Simulation summary

According to DFT-PBEsol, the (213) surface of Nb5Si3 (I4/mcm) has a WF of 4.2 eV. According to DFT (r2SCAN), the (10$\bar{1}$0) face of Cu9 Dy1 Mg2 (P6$_3$/mmc) has a WF of 3.9 eV. According to DFT (r2SCAN), the (211) face of CsCl-type VTc has a WF of 4.0 eV. According to DFT (r2SCAN), the (010) face of B2 Ir1 Mo2 (Pnnm) has a WF of 5.2 eV. At the r²SCAN+rVV10 level, the (100) face of Bi3 In5 (I4/mcm) shows a WF of 4.2 eV. At the DFT (r2SCAN) level, the (112) face of Ga8 Pd1 Sc2 (P4/mmm) shows a WF of 4.3 eV. At the DFT (r2SCAN) level, the (11$\bar{2}$2) face of C1 La5 Pb3 (P6$_3$/mcm) shows a WF of 3.1 eV. According to r²SCAN+rVV10, the (01$\bar{1}$2) face of As2 Pb1 Sn2 (R$\bar{3}$m) has a WF of 4.1 eV.